Calculated properties

| Formula | System | Theory | Remark | Result |
|---|---|---|---|---|
| atomic oxygen adsorbed on ruthenium (10-15) with C2H5 preadsorbed at 5.9 per nm² | in-plane cell area 1.35 nm² | rev-vdW-DF2 | the layer rearranges into a lower form than its reference; the search may have missed a lower arrangement of the layer | net adsorbate charge (Bader partitioning of the electron density) -0.84 e; change in surface work function after adsorption 0.13 eV; highest harmonic vibrational frequency of the adsorbate 548 cm-1 |
| Mo((CH3)3CN)(N(CH3)2) adsorbed on Mo(111) | - | rev-vdW-DF2 | - | net adsorbate charge (Bader partitioning of the electron density) -0.93 e; change in work function due to adsorption of one adsorbate per 1.2 nm² -0.85 eV; highest harmonic vibrational frequency of the adsorbate 2998 cm-1 |